r²SCAN run on elemental silicon (Si), (Sb_{Si}–Cᵢ) defect complex, charge +1, Cs symmetry, local vibrational mode: the highest of 3 finished: harmonic wavenumber = 986 cm⁻¹, harmonic wavenumber for a supercell of 64 lattice sites with single-k-point sampling = 1006 cm⁻¹, harmonic vibrational wavenumber after ¹²C → ¹³C isotopic substitution of the defect's C = 955 cm⁻¹, harmonic LVM frequency ω with one ³⁰Si instead of ²⁸Si at a distance of 1.77 Å from the defect C atom = 983 cm⁻¹